Computed values

HfZr3Pd2 (P4mm), (110) surface, 7.0 Å film / MS-PBEl / calculated E$_{gap}$: 0.00 eV
Ba$_5$AuAg$_4$ (P4/mmm, tetragonal), (110) surface plane, 11.3 Å film / DFT-r2SCAN / surface energy γ: 0.47 J m⁻²
ScHfAu$_4$ (C2/m, monoclinic), (010) surface plane, 5.3 Å film / DFT-HSE06 / calculated E$_{gap}$: 0.00 eV
FeNi$_2$ (P$\bar{3}$m1, trigonal) / DFT-PBEsol / electronic DOS in a window of about ±0.4 eV centered on the Fermi energy: 1.108 states/eV per atom / spin polarization P close to the Fermi level: -39.20 % / maximum atom-resolved spin moment: 2.481 μB
In3Ga3S2Te4 (Cm), P substituting for S (site 1 of 2), 1 in 6 / HSE06+D3(BJ) / calculated largest spacing between adjacent energy levels near the Fermi level: 1.002 eV / calculated HOMO-LUMO gap: 0.000 eV
ZrCu$_4$Zn (F$\bar{4}$3m, cubic), $\mathrm{V_{Zn}}$ (q = 0), 24-atom cell / r2SCAN-L / electronic DOS in a window of about ±0.4 eV centered on the Fermi energy: 0.483 states/eV per atom
Ta$_2$Nb$_2$Mn (I4/mmm, tetragonal) / PET-OMat-S (machine-learned potential) / atomic volume: 16.7 Å³/atom
Cr$_2$InS$_4$ (I4$_1$/amd, tetragonal), $\mathrm{Mo_{Cr}}$, 1 in 8 / DFT-PBEsol / unit-cell edge length a: 7.214 Å / lattice constant c: 10.20 Å / ⟨d$_{NN}$⟩ (dopant site, 6-fold coordination): 2.438 Å / relative change in mean atomic volume: -0.321 %
SnGe$_4$C (I$\bar{4}$m2, tetragonal), (100) surface plane, 3.8 Å film, hydrogen-capped / DFT-HSE06 (remark: doubtful: it includes the strain energy of another functional's geometry) / E$_{surf}$ with the bulk solid and H$_2$ molecules as reference states: -0.127 J m⁻²
CaRhBi$_2$ (P4/nmm, tetragonal), (100) surface plane, 6.8 Å film / DFT-PBEsol / work function Φ: 3.67 eV
Y$_2$Pt$_4$Ge$_3$Si (P$\bar{4}$m2, tetragonal), $\mathrm{Si_{Pt}}$ (q = 0) (site 2 of 3), 30-atom cell / r2SCAN+D3(BJ)-ATM / electronic DOS in a window of about ±0.4 eV centered on the Fermi energy: 0.352 states/eV per atom
Zn2SiO5 (Cm), Al substituting for Zn, 1 in 8 / DFT-HSE06 / energy of substitution: -3.72 eV
CuAl4 (R-3m), (0001) surface, 11.1 Å film / DFT-r2SCAN / avg. NN distance r$_{NN}$: 2.663 Å / film thickness t from the outermost nuclear positions: 8.617 Å / minimum nearest-neighbour distance: 2.573 Å
YPd$_4$Sb$_2$ (P4$_2$/mnm, tetragonal) / DFT-r2SCAN / electronic DOS in a window of about ±0.4 eV centered on the Fermi energy: 0.455 states/eV per atom
Nb$_2$W$_4$C$_3$N$_3$ (P3m1, trigonal), $\mathrm{Ta_{Nb}}$ (next to 6 C), 16.7% Ta / DFT-r2SCAN / unit-cell edge length a: 2.929 Å / lattice constant c: 17.18 Å / ⟨d$_{NN}$⟩ (dopant site, 6-fold coordination): 2.287 Å / relative change in mean atomic volume: -0.040 %
HgZn2Se2Te (P3m1), In substituting for Zn (next to 4 Se), 1 in 8 / DFT-r2SCAN / calculated HOMO-LUMO gap: 0.000 eV